Calculated properties

Intact adsorbed Ti(OMe)4 on clean Mo(110) (at a coverage of 0.89/nm²) was studied in r²SCAN on r²SCAN+rVV10 geometries, where its work function with the adsorbate equals 3.22 eV.
Reacted acetylacetone (enol) (split into C5H7O (on Ti), O (on Ti) and H (on Ti)) on clean Ti(0001) (at a coverage of 0.84/nm²) was studied in r²SCAN on r²SCAN+rVV10 geometries (remark: other products may be lower), where its work function with the adsorbate equals 3.71 eV.
Intact adsorbed MeNH2 on clean C54-TiSi2(001) (at a coverage of 0.64/nm²) was studied in r²SCAN on r²SCAN+rVV10 geometries (remark: the thin slab distorts; the surface is metastable, as it has a lower form), where its work function with the adsorbate equals 3.25 eV.
Within r²SCAN on r²SCAN+rVV10 geometries, the adsorbed product of the step N-H* + Hf(NMe2)4 → N-Hf(NMe2)3* + HNMe2 on θ-TaN(0001), with a full layer of NH in the places of the next N (at a coverage of 1.12/nm²) (remark: an idealized termination; the program warned about the relaxation's electronic state; the product may have lower forms) is found to have a work function with the adsorbate of 3.95 eV.